DFT results

Compound & Symmetry & Method & Result \\
\hline
InAu$_2$Mg & Fm-3m & DFT-r2SCAN & C11 104 GPa; C12 95.5 GPa; C44 40.5 GPa \\
Sn$_3$Pd$_2$RhY$_2$La & Amm2 & DFT-r2SCAN & mean atomic volume 22.2 Å³/atom \\